DFT results

DD-PBE0 on HSE06 geometries run on GaN, substitutional Mg on the Ga site paired with substitutional Ca on the Ga site (MgGa–CaGa), charge 0, spin 1, about C1 symmetry, nucleus: Mg with 4 N at 2.00 to 2.09 Å, part of the defect, 2.09 Å from the atom with the most spin finished: CQ(²⁵Mg) = 11.0 MHz, net spin within the atom's Voronoi cell = 0.001 electrons